Calculated properties

Crystal; Space group; System; Method; Result
B1 Rb1 S3; P2₁/c; substitutional Ba impurity at the Rb site (Ba_{Rb}), 1 in every 8 substituted; PBEsol; energy of substitution -0.8 eV
MoSi2O6; C2/c; -; PBEsol; "lattice constant a 9.832 Å; cell length b 8.534 Å; cell length c 5.132 Å"
F1 H4 K5; Immm; (100) face, t_film = 5.9 Å; r2SCAN; surface formation energy 0.4 J/m²
Ir1 La3 Ni2 Sn3; P-62m; (10-10) face, t_film = 6.4 Å; r2SCAN; "avg. NN distance rNN 2.738 Å; extent of the slab's atomic coordinates along the surface normal 5.083 Å; shortest interatomic distance d_min 2.584 Å"